Calculated properties

Compound  Space group  System  Theory  Remark  Result
Sn$_2$In$_2$Cu  C2/c  neutral tin self-interstitial, 30-atom supercell, referenced to the pure elements  rev-vdW-DF2  doubtful: it includes the strain energy of another functional's geometry  defect formation energy 1.95 eV
AlNiPdHf  P6$_3$mc  gold incorporated on the nickel sublattice, substitution level 1/8  HSE06 hybrid DFT  -  density of states within about 0.4 eV of the Fermi level 0.386 states/eV per atom